[HSE] substitutional Al at the SiO2/Si(001) interface, Si site, rough interface model, 1.69×10¹⁴ atoms/cm² (remark: a nearly equal site gives another shift; includes band bending; an idealized interface; this method failed its lab check): upward shift of the SiO2 band edges relative to silicon caused by the dopant = 0.46 eV